compound; symmetry; functional; result
La2MgPt2Al3; Cm; DFT-r2SCAN; "Bader partial charge averaged over La sites 1.39 e; Bader partial charge averaged over Mg sites 1.33 e; Bader partial charge averaged over Pt sites -3.61 e; Bader partial charge averaged over Al sites 1.04 e"
C6H5Cl3KNO5Ru; P-1; r2SCAN+rVV10; "Bader partial charge averaged over K sites 0.87 e; Bader partial charge averaged over Ru sites 1.54 e; Bader partial charge averaged over C sites 0.52 e; Bader partial charge averaged over O sites -1.00 e; Bader partial charge averaged over N sites 0.20 e; Bader partial charge averaged over H sites 0.21 e"
CeCsI4; C2/c; r2SCAN+U; "Bader partial charge averaged over Cs sites 0.85 e; Bader partial charge averaged over Ce sites 1.84 e; Bader partial charge averaged over I sites -0.67 e"
Cr3CsSe3; P6_3/m; DFT-r2SCAN; "Bader partial charge averaged over Cs sites 0.81 e; Bader partial charge averaged over Cr sites 0.82 e; Bader partial charge averaged over Se sites -1.09 e"
GaRh2Y; R-3m; DFT-r2SCAN; "Bader partial charge averaged over Y sites 1.68 e; Bader partial charge averaged over Rh sites -0.97 e; Bader partial charge averaged over Ga sites 0.26 e"
Mg2La3Sb6; C2/m; r2SCAN+rVV10; "Bader partial charge averaged over La sites 1.54 e; Bader partial charge averaged over Mg sites 1.52 e; Bader partial charge averaged over Sb sites -1.28 e"
MnFe5Pt6; Cmmm; DFT-r2SCAN; "Bader partial charge averaged over Mn sites 0.98 e; Bader partial charge averaged over Fe sites 0.79 e; Bader partial charge averaged over Pt sites -0.82 e"
Y4BTe3; Cmmm; r2SCAN+rVV10; "Bader partial charge averaged over Y sites 1.70 e; Bader partial charge averaged over B sites -2.47 e; Bader partial charge averaged over Te sites -1.44 e"
BiBaAs; P2_1/m; r2SCAN+rVV10; "Bader partial charge averaged over Ba sites 1.30 e; Bader partial charge averaged over Bi sites -0.47 e; Bader partial charge averaged over As sites -0.83 e"
AcYLi2Te4; P2/m; r2SCAN+rVV10; "Bader partial charge averaged over Li sites 0.91 e; Bader partial charge averaged over Y sites 1.88 e; Bader partial charge averaged over Ac sites 1.88 e; Bader partial charge averaged over Te sites -1.39 e"
BaNi; R-3m; r2SCAN+rVV10; "Bader partial charge averaged over Ba sites 0.75 e; Bader partial charge averaged over Ni sites -0.73 e"
MnLi4H6; Im-3m; DFT-r2SCAN; "Bader partial charge averaged over Li sites 0.88 e; Bader partial charge averaged over Mn sites 0.46 e; Bader partial charge averaged over H sites -0.66 e"
Fe2O5Te; P2_1/c; r2SCAN+U; "Bader partial charge averaged over Fe sites 1.94 e; Bader partial charge averaged over Te sites 2.39 e; Bader partial charge averaged over O sites -1.25 e"
Zn2Au5; C2/c; DFT-r2SCAN; "Bader partial charge averaged over Au sites -0.27 e; Bader partial charge averaged over Zn sites 0.68 e"
C21H16O3; P2_1; r2SCAN+rVV10; "Bader partial charge averaged over C sites 0.12 e; Bader partial charge averaged over H sites 0.06 e; Bader partial charge averaged over O sites -1.18 e"
CuLaSi2; Cmcm; DFT-r2SCAN; "Bader partial charge averaged over La sites 1.48 e; Bader partial charge averaged over Cu sites -0.45 e; Bader partial charge averaged over Si sites -0.51 e"